Computed values

[HSEsol] tetragonal BiOI (P4/nmm, tetragonal): maximum Gamma-point phonon wavenumber with the LO-TO correction = 518 cm⁻¹
[r2SCANh] alpha-CaF2: maximum Gamma-point phonon wavenumber with the LO-TO correction = 480 cm⁻¹, zone-center LO phonon frequency = 480 cm⁻¹ [experiment: zone-centre LO phonon = 482 cm⁻¹ (cubic, 298 K)]